Calculated properties

As2Se3 [P21/c], sheet, 1 layer / PBE+D3 / computed smallest direct gap: 1.831 eV; vs experimental value: bulk As2Se3 (phase not stated): smallest direct gap 2.2 eV (single crystal, optical absorption and photoconduction)
θ-Al2O3 [C2/m] / HSE06@PBE / computed smallest direct gap: 6.676 eV; vs experimental value: Al2O3 (α, R-3c): band gap 8.8 eV (300 K)
TaNb2MoAl12 [#47], neutral vacant aluminum site (site 6 of 6), supercell of 32 atoms / r²SCAN / density of states within about 0.4 eV of the Fermi energy: 0.259 states/eV per atom
ZnSe [#129], two-dimensional structure, layer count 4 / HSE06@PBE / computed smallest direct gap: 2.652 eV; vs experimental value: bulk ZnSe (zincblende, F-43m): band gap 2.82 eV (0 K)
Li2PdAl [#216], (1 1 0) surface, 6.5-Å-thick slab / r²SCAN (remark: doubtful) / density of states within about 0.2 eV of the Fermi energy: 0.472 states/eV per atom
AgGaNBr [#160], (11-20) surface, 10.0-Å-thick slab / PBE / E_vac − E_CBM: 5.49 eV
fluorite CdF2 [#225], (1 1 1) surface, 19.0-Å-thick slab / LAK / E_vac − E_CBM: 5.09 eV; vs experimental value: CdF2 (fluorite, Fm-3m): electron affinity 4 eV (single crystal, photoemission yield)
CsCl-type IrAl, neutral vacant aluminum site, aluminum-rich, 32 atoms/cell / PET-MAD-S 1.6 (machine-learned potential) / energy of formation: 2.53 eV
ordered Si0.5Ge0.5 [#53], (1 0 0) surface, 7.9 Å slab, dangling bonds saturated with H / HSE06@PBE / computed Eg: 1.76 eV; vs experimental value: Si0.5Ge0.5 (alloy, amorphous): optical gap 1.45 eV (film, hydrogenated a-Si,Ge:H, about 50 at.% Ge, glow discharge, Tauc plot)
Si2CGe [#160], phosphorus incorporated on the germanium sublattice, 25% P doping / PBEsol / density of states within about 0.4 eV of the Fermi energy: 0.215 states/eV per atom
InGa3Se4 [P3m1], neutral Se vacancy (site 2 of 4), 32-atom cell / PBE+D3(BJ) / average outward displacement of the defect's nearest neighbors: -0.169 angstrom / maximum change in position of a host atom: 0.171 angstrom
γ-InSe [#160], sulfur incorporated on the selenium sublattice (site 1 of 2), substituted fraction x = 1/14 / HSE06@PBE / computed maximum gap around the Fermi energy: 0.822 eV / computed E_LUMO − E_HOMO: 0.822 eV; vs experimental value: undoped InSe (γ, R3m): band gap 1.25 eV (single crystal, 298 K, PL peak energy, exfoliated multilayer flake about 20 nm thick, photoluminescence)
NiH [#225], (0 0 1) surface, 5.5-Å-thick slab / PBEsol / γ_surf: 1.57 J/m2
MnP-type PtGe [#62] / r²SCAN+SOC / density of states within about 0.4 eV of the Fermi energy: 0.253 states/eV per atom
α-quartz SiO2, (0001) surface, 7.3-Å-thick slab / LDA (remark: doubtful: it includes the strain energy of another functional's geometry) / γ_surf: 2.54 J/m2; vs experimental value: SiO2 (quartz, P3121): mean surface energy 0.78 J/m² (powder)
ordered GeTe0.25Se0.75 [#160] / LDA / modulus of rigidity (Hill average): 33.06 GPa / VRH-averaged elastic modulus E: 81.16 GPa / elastic stiffness c11: 115.0 GPa / elastic stiffness c12: 27.77 GPa / elastic stiffness c13: 31.37 GPa / elastic stiffness c33: 57.65 GPa
C40 NbSi2 [#180], (0001) surface, 10.9-Å-thick slab / PBE (remark: doubtful: it includes the strain energy of another functional's geometry) / γ_surf: 2.28 J/m2
Co4NiSi10 [#12] / PBE / lattice parameter along the a axis: 12.60 angstrom / cell length b: 3.797 angstrom / c: 9.290 angstrom
WVC2 [#25] / MACE-MPA-0 (machine-learned potential) / modulus of rigidity (Hill average): 187.5 GPa / VRH-averaged elastic modulus E: 486.1 GPa / Voigt-Reuss-Hill Poisson ratio ν_VRH: 0.296
ScGeSbTe3Se [Pm] / rev-vdW-DF2 / mean atomic volume: 28.5 Å^3/atom
ordered Mg0.25Zn0.25Cd0.5O [#36] / r²SCAN / mh* (harmonic average over directions): 0.665 m0 / energy of mixing ΔE_mix (reference states: MgZn3O4 and MgCd3O4, both in space group Cmc21): 5.834 meV atom⁻¹
alpha-PbO2-type SnO2 [Pbcn] / PBE / enthalpy of formation: -1.62 eV atom⁻¹; vs experimental value: SnO2 (tetragonal, P42/mnm): formation enthalpy -580.7 kJ/mol (298 K)
BaRh2AsP [#107] / PET-MAD-S 1.6 (machine-learned potential) / enthalpy of formation: -1.04 eV atom⁻¹
CoFe [Imma] / PBEsol / lattice parameter along the a axis: 2.796 angstrom / cell length b: 3.966 angstrom / c: 7.968 angstrom / theoretical density: 8.627 g/cm3 / mean nearest-neighbour distance: 2.422 angstrom / shortest interatomic distance: 2.422 angstrom; vs experimental value: CoFe (wairauite, Pm-3m): density 8.2 g/cm³
ZnSiN2 [#166], (11-20) surface, 7.1-Å-thick slab / PBE / computed Eg: 0.23 eV
ordered In0.5Al0.5N [#122], (1 1 0) surface, 8.2-Å-thick slab / BLYP / E_vac − E_CBM: 3.96 eV
GaAl2P2As [P1], neutral Ga-on-Al antisite (site 2 of 4), 24-atom cell, from the pure elements / WC (remark: doubtful: it includes the strain energy of another functional's geometry) / energy of formation: 0.39 eV
hcp Pd, (10-10) surface, 4.7-Å-thick slab / PBEsol / γ_surf: 1.61 J/m2; vs experimental value: Pd (fcc, Fm-3m): mean surface energy 2.1 J/m²
Ga2NAs [Pmc21] / r²SCAN+D3(BJ) (remark: doubtful: it includes the strain energy of another functional's geometry) / enthalpy of formation: -0.32 eV atom⁻¹
PtSiSe2TeS [#8] / rev-vdW-DF2 / mean atomic volume: 22.4 Å^3/atom
L12 ZrIr3 [Pm-3m], (111) surface, 6.9 Å film / PBE / γ_surf: 2.40 J/m2
Sr2ZrSnO6 [I4/m] / PBE (remark: doubtful) / lowest zone-center optical phonon frequency (negative if imaginary): -82.87 cm-1